inverse perovskite Ti3InN, Si atom occupying a Ti lattice site (Si_Ti), on 1 of 24 sublattice sites | GGA-PBEsol (remark: doubtful) | substitution energy: 2.56 eV
zincblende CdSe (F-43m), Pb atom occupying a Cd lattice site (Pb_Cd), on 1 of 16 sublattice sites | HSE | substitution energy: 1.02 eV
CaAl2SiO6 (Cc), Zn substituting for Al (4-fold site), 1 in 8 | r²SCAN | substitution energy: 6.63 eV
CrNbCN (R3m), Sn substituting for Nb, 1 in 7 | r²SCAN | substitution energy: 4.98 eV
Sr3Sn2O7 (Cmcm), As substituting for O (site 1 of 4), 1 in 28 | PBEsol+D3(BJ) (remark: doubtful: it includes the strain energy of another functional's geometry) | substitution energy: 6.93 eV
BeHgZn2Te4 (I-4), Cd atom occupying a Zn lattice site (Cd_Zn) (site 2 of 2), on 1 of 10 sublattice sites | r2SCAN+D3(BJ)-ATM | substitution energy: -0.01 eV
Ag3CuAl3 (I4mm), Pb atom occupying an Ag lattice site (Pb_Ag) (next to 4 Ag, 5 Al and 4 Cu), on 1 of 15 sublattice sites | GGA-PBEsol | substitution energy: 1.64 eV
Ta2AuAl (Immm), Pt atom occupying an Au lattice site (Pt_Au), on 1 of 9 sublattice sites | optPBE-vdW (remark: doubtful: it includes the strain energy of another functional's geometry) | substitution energy: -1.02 eV